Computed values

| formula | space group | system | theory | remark | result |
|---|---|---|---|---|---|
| θ-Al$_2$O$_3$ | - | N-vacancy pair (N$_{O}$–v$_{O}$), most stable configuration on the diffusion path | DFT-HSE06 | a rival form or path lies close; not checked against measurements | relaxation volume at charge -1, Fermi level at the top of the valence band 1.6 Å³; relaxation volume for q = -1, E$_F$ at the CBM -5.6 Å³ |
| V_O near the a-La$_2$O$_3$/a-HfO$_2$ interface | - | layer: amorphous HfO$_2$, distance from interface 1: 1.3 Å, bonded atoms: 3 Hf + 1 La | DFT-HSE06 | one site in one model; a metastable level; the glass itself may hold the carrier; not converged with the cell's size; this method missed its lab check | trap energy E$_T$ − E$_V$ for the -1/-2 transition, with respect to the a-La$_2$O$_3$ valence band 4.14 eV; E$_{CBM}$(a-La$_2$O$_3$) − ε(-1/-2) 0.59 eV; trap energy E$_T$ − E$_V$ for the -1/-2 transition, with respect to the a-HfO$_2$ valence band 4.82 eV; E$_{CBM}$(a-HfO$_2$) − ε(-1/-2) 0.74 eV |
| rutile GeO2 | P42/mnm | Si on Ge's site next to a vacancy of O, in its lowest form at each charge | DFT-r2SCAN | not checked against measurements | (+2/0) thermodynamic transition level above the valence band edge 1.73 eV; ∂(ε(+2/0) − E$_{VBM}$)/∂P 0 meV/GPa; pressure coefficient of E$_C$ − ε(+2/0) 52 meV/GPa |
| a-GaZnO (Ga:Zn = 1:2) | - | Ga atom (neighbours O at 1.85, 1.86 and 1.93 Å; H at 1.54 Å; nearest metal Ga at 3.03 Å; 1.54 Å from the defect) at an O vacancy holding one H (charge -1; as H on metal; the missing O was bonded to 1 Ga and 3 Zn; nearest metals Zn at 1.8 Å, Zn at 1.9 Å, Zn at 1.9 Å, Ga at 2.3 Å and Zn at 3.2 Å) | HSE06 on r2SCAN geometries | such values missed their lab check; a learned potential made the glass; metals trap two of the electrons, and in HSE06 such forms are almost never as stable as charge +1 | ⁷¹Ga quadrupole coupling C_Q (eQV_zz/h) -21.9 MHz; quadrupolar asymmetry parameter η$_Q$ 0.87 |
| ferroelectric orthorhombic HfO$_2$ | - | Zr replacing Hf (Zr$_{Hf}$), overall spin moment 0 μB when the defect charge is 0, 1 μB when it is -1 | DD-r2SCAN + one-dimensional multiphonon theory with HSE06 coupling | from an extrapolated curve; such values missed their lab check badly, and real capture can be far faster | σ$_n$ (direct multiphonon, 300 K, q = 0) 1.6e-14 cm² |
| Ga$_2$O$_3$ with an amorphous structure | - | reaction Ga-O + HF → Ga-F + H-O of one molecule with one Ga-O bond, product state for one 1.79 Å Ga–O bond chosen for a low-energy transition state, attacked Ga bonded to 4 O, leaving O bonded to 2 Ga with a bond angle of 103° | r2SCAN+rVV10 | a learned potential made the glass; other bonds change too; the molecule falls apart with next to no barrier; the attacked bond doesn't fully break | d(Ga–O) between the attacked and leaving atoms 1.92 angstrom; interatomic distance from the attacked Ga center to the F of the reacting molecule 2.00 angstrom; distance between the F of the molecule and the transferred H 2.31 angstrom; interatomic distance between the departing O and the migrating H 0.97 angstrom |
| reaction Ir(C2H4)2(Cp)* → Ir(cyclo[CCHCHCHCH])(C2H4)2* + H* on Ir(211) | - | - | r2SCAN+rVV10//rev-vdW-DF2 | the same calculation in rev-vdW-DF2 missed its lab check; the barrier may be far too high, as the path may not begin at the reactant's lowest pose; it probably has a faster way to split | E$_{TS}$ relative to the gas-phase reactant -4.56 eV |
| carbon substituting for oxygen near the interface of amorphous SiO$_2$ on amorphous InGaZnO$_4$ | - | 6.4 Å deep in a-InGaZnO$_4$, measured from interface 2 | HISS | one site in one model; a metastable level in HSE06; the glass itself may hold the carrier; includes a wider rearrangement of the stack; an unsure charge correction; the same calculation in HSE06 missed its lab check | trap energy E$_T$ − E$_V$ for the +5/+4 transition, with respect to the a-InGaZnO$_4$ valence band 0.81 eV |